DFT results

Formula, Symmetry, Functional, Longitudinal wave velocity of the polycrystalline aggregate [km/s], Shear sound speed (polycrystalline) [km/s], Debye characteristic temperature from elastic data [K]
Al2CuIrMo2, #22, GGA-PBEsol, 5.527, 2.523, 345.9
ordered SrBr1.5Cl0.5, #115, LDA, 3.630, 1.726, 186.3